formula; symmetry; case; theory; result
YAgS2; P2/m; -; r²SCAN+D3(BJ); volume 22 Å³/atom
Pb2SrTe3; P-3m1; -; AM05; hole mass (harmonic mean over directions) 0.222 m_e
LaAl2SiSn; P3m1; -; r²SCAN+SOC; density of states within about 0.2 eV of the Fermi level 0.375 states/eV per atom
LiBa2O2Br; R-3m; -; DFT (r2SCAN); "density 4.223 g/cm³; mean distance to the nearest neighbour 2.318 Å; lattice constant a 4.181 Å; lattice constant c 30.66 Å; mean distance from the Ba site to its 3 nearest neighbours 2.569 Å"
Al4AsSb3; P-4m2; -; WC; mean electron effective mass 0.13 m_e
MgMnSn; P4/nmm; -; DFT (PBEsol); formation energy 0.0 eV/atom
Ba6SSe3Te2; C2/m; -; PET-OMAD-S (machine-learned potential); "lowest optical phonon at the zone centre (negative if imaginary) 37.33 cm⁻¹; mean lattice thermal conductivity at 300 K 2.155 W/(m K); mean lattice thermal conductivity at 300 K with a single isotope of each element 2.166 W/(m K)"
CoCrNb; Imma; external pressure of 6 GPa; r²SCAN+rVV10; volume 13 Å³/atom